Within DFT-HSE06, an O vacancy with added F near the interface of amorphous SiO2 on amorphous InGaZnO4 (model 2) (1.3 Å into the amorphous InGaZnO4 from interface 2) (remark: one site in one model; shallow levels aren't counted) is found to have a stable charge state across the a-InGaZnO₄ band gap of 1 e.

Within DFT-HSE06, an O vacancy near the interface of amorphous Al2O3 on amorphous InGaZnO4 (2.0 Å into the amorphous Al2O3 from interface 2, at a site bonded to 2 Al) (remark: one site in one model; shallow levels aren't counted; a lower structure may be missing) is found to have a stable charge state across the a-InGaZnO₄ band gap of 2 e.